Simulation summary

Task: estimate the HSE06 on r²SCAN geometries result for a Zn atom (bonded to 4 O; 3.01 Å from the defect) at interstitial H (charge -1; as H on metal; nearest metals In at 1.7 Å, Ga at 2.7 Å, Zn at 3.0 Å, Zn at 3.3 Å and Ga at 3.5 Å) in amorphous InGaZnO4 of low density (5.24 g/cm³) (remark: such values missed their lab check; a learned potential made the glass; usually not the lowest form at this charge).
Answer: ⁶⁷Zn quadrupole coupling constant (C_Q) -23.5 MHz

Q: What does HSE06 on r²SCAN geometries give for a Zn atom (bonded to 4 O; 3.36 Å from the defect) at interstitial H (charge +1; as a hydroxyl; nearest metals Zn at 2.6 Å, Zn at 2.6 Å, In at 2.6 Å, Zn at 2.8 Å and Zn at 2.8 Å) in amorphous In-Ga-Zn-O (In:Ga:Zn = 5:1:6) (remark: such values missed their lab check; a learned potential made the glass; includes a lasting rearrangement of the glass)?
A: The ⁶⁷Zn quadrupole coupling constant (C_Q) is -14.4 MHz.

Q: What does LAK on r²SCAN geometries give for a Zn atom (bonded to 4 O; 4.00 Å from the defect) at interstitial H (charge -1; as H on metal; nearest metals Zn at 1.7 Å, Zn at 1.7 Å, In at 2.6 Å, Zn at 2.8 Å and Zn at 3.0 Å) in amorphous indium-zinc oxide (1:3 In:Zn) (remark: such values missed their lab check; a learned potential made the glass; usually not the lowest form at this charge; includes a lasting rearrangement of the glass)?
A: The ⁶⁷Zn quadrupole coupling constant (C_Q) is 12.2 MHz.

Task: estimate the DFT (r2SCAN) result for a Zn atom (bonded to 4 O; 3.69 Å from the defect) at interstitial H (charge -1; as a hydroxyl; nearest metals Zn at 2.3 Å, In at 2.6 Å, Ga at 2.7 Å, In at 2.8 Å and Ga at 2.8 Å) in amorphous In-Ga-Zn oxide (In:Ga:Zn = 1:1:4) (remark: such values missed their lab check; a learned potential made the glass; it may ionize in a larger cell; metals trap two of the electrons, and in HSE06 such forms are almost never as stable as charge +1).
Answer: ⁶⁷Zn quadrupole coupling constant (C_Q) 23.5 MHz and ηQ 0.48

Q: What does DFT (r2SCAN) give for a Zn atom (bonded to 4 O; 2.54 Å from the defect) at interstitial H (charge -1; as a hydroxyl; nearest metals Zn at 2.5 Å, Ga at 2.5 Å, Zn at 2.5 Å, In at 2.6 Å and In at 2.8 Å) in amorphous In-Ga-Zn-O (In:Ga:Zn = 3:1:1) (remark: such values missed their lab check; a learned potential made the glass; it may ionize in a larger cell; metals trap two of the electrons, and in HSE06 such forms are almost never as stable as charge +1; includes a lasting rearrangement of the glass)?
A: The ⁶⁷Zn quadrupole coupling constant (C_Q) is -22.8 MHz and the ηQ is 0.18.

Q: What does DFT (r2SCAN) give for a Zn atom (bonded to 4 O at 1.93 to 2.11 Å) (the lower in coupling of 2 such) in amorphous gallium-zinc oxide (1:5 Ga:Zn) (pristine, quenched model 1) (remark: such values missed their lab check; a learned potential made the glass)?
A: The ⁶⁷Zn quadrupole coupling constant (C_Q) is -21.4 MHz and the ηQ is 0.77.